Simulation summary

1. gaseous BaMe, name: methylbarium: binary-encounter-Bethe (BEB) theory on G0W0 levels//ωB97X-D3(BJ) (remark: not checked against measurements; too low, as an outer core shell is left out) electron energy at the peak of the ionization cross section 38 eV
2. corundum (alumina), chlorine–fluorine complex (Cl_O–F_O), charge -2, atom: Al with 1 F at 1.78 Å, 2 O at 1.94 to 2.07 Å, 1 Al at 2.31 Å and 1 Cl at 2.48 Å, part of the defect: HSE06 ΔSCF on r2SCAN geometries (remark: such values missed their lab check, which had only other elements) core-level Al 2p binding-energy shift (relative to the perfect crystal) -3.73 eV
3. short-circuited metal-insulator-metal stack (metal: Al(111), insulator: wurtzite Al0.86Sc0.14N(0001)), 8 cation planes, zigzag-chain ordered alloy of the minority cation, fcc Al clamped to the film's in-plane lattice parameter, abrupt single-domain supercell, at the interface facing the tail of P: r2SCAN+rVV10 (remark: not checked against measurements; an electrode reconstructed) areal density of contacts from the film's Sc to the electrode's Al 6.6 per nm², shortest length of contacts from the film's Sc to the electrode's Al 3.14 Å, mean length of contacts from the film's Sc to the electrode's Al 3.27 Å
4. CH3CH(CH3)N on η2-CuAl(001) with mixed Al/Cu termination (cell axes ordered b < c < a): rev-vdW-DF2 (remark: this method missed its lab check) formation energy (against CH4(g), NH3(g) and H2(g)) 1.57 eV
5. a-In–Ga–Zn–O with cation ratio In:Ga:Zn = 3:2:1, Ga atom (bonded to 5 O; 2.64 Å from the defect) at an O vacancy holding one H (charge +1; as H on metal; the missing O was bonded to 1 In, 2 Ga and 1 Zn; nearest metals Ga at 1.8 Å, In at 2.0 Å, Ga at 2.6 Å, Zn at 3.1 Å and Ga at 3.2 Å): HSE06 on r2SCAN geometries (remark: such values missed their lab check; a learned potential made the glass) quadrupole coupling C_Q of ⁷¹Ga 24.0 MHz
6. aqueous conversion of [Ti(C4H5O6)(OH)2(H2O)2]⁺ (distorted octahedral, singlet, ligand bound by 1 alcohol O and 1 alcohol OH, protonated at carboxyl O ×2 and coordinated alcohol O) to [Ti(C4H5O6)(OH)2(H2O)3]⁺ (octahedral, singlet, ligand bound by 1 carboxyl O, protonated at alcohol O ×2 and carboxyl O), balanced by liquid water; ligand, in any protonation state: L-tartrate: PBE0-D3(BJ)/SMD//B3LYP-D4 with no outer waters (remark: not checked against measurements) standard Gibbs energy change at 25 °C 12.1 kJ/mol
7. Ga vacancy with added 2 H near the interface of Al2SiO5 on GaN(0001), distance from interface 1 3.5 Å, within GaN, (0001) Ga-face in contact with Al2SiO5: TASK (remark: one site in one model; one charge is only metastable; includes a wider rearrangement of the stack; an unsure charge correction; the same calculation in HSE06 missed its lab check) transition level above valence band of GaN (+5/+4) -0.17 eV
8. Si(100)-(2×1), with one F on each dimer atom, etch step (*Si)SnF3 → *SiF + SnF2(g) (SnF2 leaving; once the site has reacted with 2 F2; Sn in place of the reacting Si atom), 1.18 nm² cell: transition-state theory on HSE06-D3(BJ)//r2SCAN+rVV10 (remark: r2SCAN+rVV10 missed its lab check on barriers) log10 of the rate constant of crossing the barrier in s⁻¹ (25 °C) -0.1, log10 of the rate constant of crossing the barrier in s⁻¹ (250 °C) 5.4, log10 of the rate constant of crossing the barrier in s⁻¹ (600 °C) 8.4